DFT results

## diamond cubic Si, Se–Au complex (SeSi–AuSi), most stable configuration of each charge state
HSE06 results
remark: a charge isn't stable at this strain
formation energy relative to the unstrained crystal at -2% biaxial strain in the (001) plane, most stable orientation, defect charge -1, Fermi energy at the valence band edge: 0 meV
formation energy relative to the unstrained crystal at +2% biaxial strain in the (001) plane, most stable orientation, defect charge -1, Fermi energy at the valence band edge: -315 meV

## ZB AsGa, Ga–B complex (GaAs–BGa), most stable configuration of each charge state
HSE06 results
remark: it may have changed its form; a charge isn't stable at this strain
formation energy relative to the unstrained crystal at -2% biaxial strain in the (001) plane, most stable orientation, defect charge +1, Fermi energy at the valence band edge: -112 meV